barium metasilicate (Pbcm)
functional: r2SCAN+rVV10
net magnetic moment μ: 0.0 μB per atom

RbBrCl₄ (I4/mcm)
functional: PBE
density ρ: 2.40 g/cm3
decomposition energy (negative if stable): 43 meV atom⁻¹
crystal binding energy relative to isolated atoms: 2.01 eV/atom